N on C's site with added H near the interface of nitrided SiO2 on the polar faces of 4H-SiC (1.4 Å into 4H-SiC from interface 1, Si face (0001) of 4H-SiC against nitrided SiO2) was studied in HISS (remark: one site in one model; its depth differs with its charge; not checked against measurements), where its binding energy (positive if bound) relative to a free H atom (charge +1 before and after) equals 0.21 eV, its binding energy (positive if bound) relative to a free H atom (Fermi level at the VBM of 4H-SiC) equals 3.50 eV and its binding energy (positive if bound) relative to a free H atom (Fermi level at mid-gap of 4H-SiC) equals 1.67 eV.
N_O with added H near the a-Al2O3/a-InGaZnO4 interface (distance from interface 2 into the amorphous InGaZnO4: 2.7 Å) was studied in HISS (remark: one site in one model; a nearby site is lower; a lower state of another sort isn't counted; includes a wider rearrangement of the stack; an unsure charge correction; the passivant doesn't stay bonded at the defect; its depth differs with its charge; not checked against measurements), where its binding energy (positive if bound) relative to a free H atom (charge +3 before and after) equals 4.47 eV.
Within HSE06, a dangling bond on a Ga atom bonded to three N, with H added, near the interface of SiO2 on the polar orientations of GaN (0.6 Å deep in GaN, interface 1, Ga-face (0001) GaN/SiO2) (remark: one site in one model; a lower structure may be missing; a form with H as a separate proton is probably lower; not checked against measurements) is found to have a binding energy (positive if bound) relative to a free H atom (charge 0 before and after) of 3.29 eV and a binding energy (positive if bound) relative to a free H atom (Fermi level at the VBM of GaN) of 0.36 eV.
Fe_Ga with added H near the a-SiO2/a-InGaZnO4 interface (distance from interface 1 into the amorphous InGaZnO4: 2.6 Å) was studied in r2SCAN (remark: one site in one model; not checked against measurements), where its binding energy (positive if bound) relative to a free H atom (charge +1 before and after) equals 4.22 eV, its binding energy (positive if bound) relative to a free H atom (charge 0 before and after) equals 2.30 eV, its binding energy (positive if bound) relative to a free H atom (Fermi level at mid-gap of amorphous InGaZnO4) equals 3.93 eV and its binding energy (positive if bound) relative to a free H atom (Fermi level at the CBM of amorphous InGaZnO4) equals 3.17 eV.
a dangling bond on a Si atom bonded to three N, with H added, near the interface of Si3N4 on the polar orientations of GaN (Si3N4/GaN interface #2 (N-polar, (000-1)), 5.1 Å on the amorphous Si3N4 side) was studied in r2SCAN (remark: one site in one model; a lower structure may be missing; not checked against measurements), where its binding energy (positive if bound) relative to a free H atom (Fermi level at mid-gap of GaN) equals 4.02 eV and its binding energy (positive if bound) relative to a free H atom (Fermi level at the CBM of GaN) equals 4.02 eV.
C on O's site with added H near the interface of amorphous Al2O3 on bixbyite In2O3(001) (2.5 Å into the bixbyite In2O3 from interface 1) was studied in HSE06 (remark: one site in one model; includes a wider rearrangement of the stack; not checked against measurements), where its binding energy (positive if bound) relative to a free H atom (charge +2 before and after) equals 0.97 eV.